Simulation summary

Formula, Symmetry, Case, Functional, Remark, Result, observed
RhPtZnCd, No. 47, -, GGA-PBEsol, doubtful, average electron speed at the Fermi level 6.409 10⁵ m/s, -
YInSe2, No. 166, -, r2SCAN meta-GGA, -, formation energy from the elements -1.52 eV/atom, -
Pb3SeTe2, No. 164, -, r2SCAN meta-GGA, -, calculated smallest valence-to-conduction band gap at the same k-point 0.964 eV, -
CuGa3Sb2Se2, No. 115, -, PET-OMat-S (machine-learned potential), -, formation energy from the elements -0.27 eV/atom, -
GaB2P2Sb, P3m1, -, vdW-DF3-opt2, -, formation energy from the elements 0.05 eV/atom, -
NaNbS3, No. 38, -, r2SCAN meta-GGA, -, volume per atom 23.8 Å^3/atom, -
Hg3Zn2Te5, No. 119, -, PET-OMAD-S+D3(BJ) (machine-learned potential), -, B0 50 GPa, -
HfTiMnPd, P4mm, -, HSE06 hybrid DFT, -, calculated band gap 0.00 eV, -
Rb3WO3F3, R3, -, CHGNet 0.3.0 (machine-learned potential), -, second-order elastic constant C44 11.47 GPa; Poisson's ratio νH in the Hill approximation 0.334; longitudinal wave speed cL in a polycrystal 2.841 km/s; transverse elastic wave velocity in the polycrystal 1.417 km/s; Debye temperature from elastic wave velocities 174.0 K, -
CsRb4ICl4, No. 44, -, GGA-PBEsol, doubtful, harmonic average of the effective mass of holes over crystal directions 1.851 m_0, -
Ge3Si5, No. 160, -, DFT-LDA, -, volume per atom 20.3 Å^3/atom, -
rocksalt TiN, -, -, TASK, -, calculated band gap 0.00 eV, "band gap = 0 eV (rock-salt (B1), a metal, no gap)"
Ti4N, No. 221, -, PET-OMat-S (machine-learned potential), without LO-TO splitting, highest-frequency Γ mode without LO–TO splitting 595 cm^-1, -
Li3CeBi2, No. 164, "under biaxial strain of +1.5% in the (10-10) plane, other dimensions fixed", HISS, -, largest atomic spin magnetic moment 1.008 μ_B; E_strained − E_unstrained 3.336 meV/atom; average in-plane stress (tensile positive) 1.454 GPa, -
InAuI2, No. 12, -1% [100] uniaxial strain, PBEsol+D3(BJ)+SOC, -, calculated smallest valence-to-conduction band gap at the same k-point 1.047 eV, -
CsPbBr3, I4/mcm, -0.8% biaxial strain in the (110) plane, r2SCAN meta-GGA, -, strain component in the direction normal to (110) 0.470 %, -
ZrSnS2Se2, No. 6, P = 6 GPa, r2SCAN+D3(BJ), -, density of electronic states g(E) within roughly 0.2 eV on either side of the Fermi level 0.085 states/eV per atom, -
Ga2AlNP2, No. 156, +3% equibiaxial strain in (0001), GGA-PBEsol, -, lowest Γ-point phonon frequency excluding acoustic modes (imaginary reported as negative) 72.91 cm^-1, -
IrAu3, Pm-3m, on the lattice of IrPd3, r2SCAN meta-GGA, -, mean nearest-neighbour distance 2.746 Å; average Au-site bond length (12 nearest neighbors) 2.746 Å, -
BaCdCu2O4, No. 65, -, GGA-PBEsol, -, density of electronic states g(E) within roughly 0.4 eV on either side of the Fermi level 0.342 states/eV per atom; Voigt–Reuss–Hill shear modulus 31.73 GPa; polycrystalline Young's modulus (Hill) 83.65 GPa; highest Γ-point phonon frequency of the simulation cell 556.4 cm^-1; Poisson's ratio νH in the Hill approximation 0.318; longitudinal wave speed cL in a polycrystal 4.509 km/s, -
Ba2Ag3P, No. 25, -, r2SCAN meta-GGA, -, volume per atom 28.2 Å^3/atom, -
Ba2Sr2Zn4Si3Ge, No. 107, -, GGA-PBEsol, -, lowest Γ-point phonon frequency excluding acoustic modes (imaginary reported as negative) 66.27 cm^-1, -
rocksalt InSe, -, +3% [001] uniaxial strain, rev-vdW-DF2, -, volume per atom 25.7 Å^3/atom, -
cubic BaSi2, -, +1% [001] uniaxial strain, evGW0@r2SCAN, doubtful, calculated band gap 0.30 eV, "unstrained BaSi2 (phase not stated): band gap = 1.3 eV (indirect, approximate)"
Ta2NbW5, Pmm2, -, r2SCAN meta-GGA, -, electron-phonon coupling strength λ 0.569; mean free path of electrons at 300 K 3.495 nm, -
Sc2Se3, Pnma, -, HSE06 hybrid DFT, without LO-TO splitting, highest-frequency Γ mode without LO–TO splitting 283 cm^-1, -
Sr2Ru4Ge2AsP, No. 38, "under biaxial strain of +2% in the (100) plane, other dimensions fixed", MACE-MPA-0 (machine-learned potential), -, E_strained − E_unstrained 7.978 meV/atom; average in-plane stress (tensile positive) 3.155 GPa, -
Ta2MoCo, No. 123, -, HSE06 hybrid DFT, -, calculated band gap 0.00 eV, -
CuTlO2, No. 166, -, HISS, doubtful, calculated band gap 1.19 eV, -
Ti2BC, Amm2, -, PET-MAD-S 1.6 (machine-learned potential), -, B0 211 GPa, -
Ta2Ti3N5, P-6m2, -, r2SCAN meta-GGA, -, density 9.357 g cm⁻³; mean nearest-neighbour distance 2.175 Å; length of lattice vector a 2.916 Å; unit cell dimension c 13.87 Å; average Ti-site bond length (6 nearest neighbors) 2.173 Å, -
CaCu2As2, No. 164, -, BEEF-vdW, -, volume per atom 20.1 Å^3/atom, -